a dielectric-dependent hybrid + spin-orbit coupling run on SrSnxTi1−xO3 (x = 0.75)–PbTiO3 heterointerface, coherently strained to (001)-oriented SrSn0.75Ti0.25O3 (remark: this method failed a lab check: barrier for electrons) finished: electron barrier from the first layer into the second = -1.296 eV
r2SCAN with HSE06 band edges run on ZnTe(110)–Ta3B4 interface (remark: this method failed its lab check) finished: electron barrier = 0.83 eV, hole barrier = 1.13 eV
r2SCAN+rVV10 run on Cmcm BaPd(010) grown on Fd-3m C(110) finished: shortest distance across = 2.72 Å
HSE06 hybrid DFT run on Ga substituting for Ge at the interface between GeO2 and the Ge(001) substrate, 1.55×10¹⁴ per cm² (remark: includes band bending; an idealized interface; this method failed its lab check) finished: potential step from the dopant (rise of GeO2's bands against Ge's) = 0.64 eV
r2SCAN with HSE06 band edges run on SiGe(100)–LuSi interface finished: electron barrier = 0.44 eV, hole barrier = 0.60 eV
r2SCAN+rVV10 with HSE06 band edges run on R-3 Zn2SiO4(11-20)/P42/mnm GeO2(100) heterointerface finished: valence offset (film less substrate) = 0.64 eV, conduction offset (film less substrate) = 1.75 eV
r2SCAN+rVV10 run on P4/mbm Hf3Si2(100) grown on P63/m Nb3Te4(10-10) finished: work of separation = 2.20 J/m², shortest distance across = 2.70 Å, contact potential = -0.18 eV
r2SCAN+rVV10 run on Fm-3m NdS(100) grown on I-43d Th3P4(100) finished: shortest distance across = 2.87 Å, interface dipole = -0.82 eV
r2SCAN+rVV10 run on P6/mmm YSi2(10-10) grown on Pnma PrScO3(101) finished: shortest distance across = 1.69 Å, interface dipole = 2.86 eV
r2SCAN+rVV10 run on P63/mmc Ti(10-10) grown on P4/nmm Ta2Se(001) finished: work of separation = 1.94 J/m², shortest distance across = 2.40 Å, contact potential = 0.28 eV
r2SCAN with HSE06 band edges run on 3C-SiC(100)–Ni3B interface (remark: this method failed its lab check) finished: electron barrier = 0.58 eV, hole barrier = 1.64 eV
r2SCAN+rVV10 run on two-layer ZrTe slab finished: normal stiffness = 66.2 GPa/nm, shear stiffness = 39.4 GPa/nm, gap between the layers' outermost nuclei = 2.892 Å